{"formula": "Ga_i point defect near the interface of a-Al2O3 on a-InGa3Zn2O8", "case": "5.2 Å into the amorphous Al2O3 from interface 2, bonded to 4 O at charge +3, bonded to 1 O at charge +1, Fermi level at the VBM of amorphous InGa3Zn2O8, against α-Ga", "xc": "HISS", "remark": "one site in one model; a hybrid's energy for a metal is a doubtful reference; not checked against measurements", "formation energy of the defect with charge q = +3 [eV]": -9.78, "formation energy of the defect with charge q = +2 [eV]": -5.54, "formation energy of the defect with charge q = +1 [eV]": -1.72}
{"formula": "interstitial F in amorphous In-Ga-Zn oxide (In:Ga:Zn = 1:1:2)", "case": "at a site where it rests at charge -1 as a fluoride ion, with F bonded to Ga at 1.91 Å, In at 2.22 Å, Fermi level at the conduction band minimum, against ½F2", "xc": "DFT-r2SCAN", "remark": "a learned potential made the glass; not checked against measurements; one site in one model; includes a lasting rearrangement of the glass", "formation energy at charge -1 [eV]": -3.32}
{"formula": "Ga vacancy near the interface of Al2O3 on the Ga-terminated surface of GaAs(001)", "case": "0.8 Å into the GaAs from interface 1, the upper cation-terminated (001) face of GaAs against Al2O3, at a site bonded to 2 As + 2 O, Fermi level at the VBM of GaAs, against α-Ga", "xc": "DFT-r2SCAN", "remark": "one site in one model; includes a wider rearrangement of the stack; not converged with the cell's size; not checked against measurements", "formation energy of the defect with charge q = +1 [eV]": 3.32}
{"formula": "nitrogen-on-oxygen substitutional defect in amorphous indium-gallium-zinc oxide (In:Ga:Zn molar ratio of 2:3:1)", "case": "at an O site originally bonded to Ga at 1.98 Å, In at 2.14 Å, In at 2.20 Å, In at 2.28 Å, Fermi level at the conduction band minimum, against ½N2 and ½O2", "xc": "HSE06 (relaxed in HSE06)", "remark": "a learned potential made the glass; not checked against measurements, and a related check on crystals missed; one site in one model", "formation energy at charge +1 [eV]": 4.65}